r2SCAN gives orthorhombic rhodium orthovanadate [Cmcm] a magnetization M of 0.00 Bohr magnetons per atom.